{"compound": "bare amorphous HfO2", "system": "O atom (in C2H3O2; bonded to C, and to Hf of the surface) of reacted acetic acid (split into C2H3O2 (on Hf) and H (on O)), coverage 0.84 per nm²", "method": "r²SCAN ΔSCF on r²SCAN+rVV10 geometries", "remark": "not checked against measurements; one small patch, and a learned potential made the glass; other products may be lower", "O 1s core-electron binding energy shift (ΔCEBE) relative to O bound to C in an isolated AcOH molecule [eV]": -1.08, "ΔBE_initial(O 1s) vs. O bonded to C in AcOH(g) [eV]": 0.86, "final-state relaxation contribution to the O 1s chemical shift from oxygen bonded to carbon in the free AcOH molecule [eV]": -1.94}
{"compound": "non-crystalline In–Ga–Zn oxide with [In]:[Ga]:[Zn] = 2:3:1", "system": "O atom (of a hydroxyl; neighbours Ga at 1.89 Å (which has 4 O), Ga at 1.92 Å (5 O); H at 0.972 Å; 0.97 Å from the defect) at interstitial H (charge -1; as a hydroxyl; nearest metals Ga at 2.6 Å, Ga at 2.6 Å, Ga at 2.8 Å, Ga at 3.4 Å and Zn at 3.4 Å)", "method": "HSE06 ΔSCF on r²SCAN geometries", "remark": "a learned potential made the glass; it may ionize in a larger cell; metals trap two of the electrons, and in HSE06 such forms are almost never as stable as charge +1; without the cell's charged background, about 0.2 eV higher per unit of positive charge", "EB(O 1s) − ⟨EB(O 1s, defect-free film)⟩ [eV]": 2.32}